Calculated properties

3C-SiC in F-43m, N on C's site next to a vacancy of C, 3C polytype, charge 0, spin 1/2, about Cs symmetry, nucleus: C with 4 Si at 1.87 to 1.90 Å, 1.87 Å from the atom with the most spin, mean of 2 alike
functional: r²SCAN on HSE06 geometries
remark: in a test radical the isotropic part was over 25% off the all-electron value
¹³C isotropic hyperfine parameter a_iso: 31.8 MHz
¹³C anisotropic hyperfine parameter b (A∥ = a + 2b): 5.78 MHz

C in Fd-3m, O on C's site next to a vacancy of C, charge -1, spin 3/2, about Cs symmetry, nucleus: C with 4 C at 1.53 to 1.55 Å, 2.35 Å from the atom with the most spin
functional: r²SCAN on HSE06 geometries
remark: the ground state is unsure; in a test radical the isotropic part was over 25% off the all-electron value
¹³C isotropic hyperfine parameter a_iso: 13.3 MHz
¹³C anisotropic hyperfine parameter b (A∥ = a + 2b): 1.26 MHz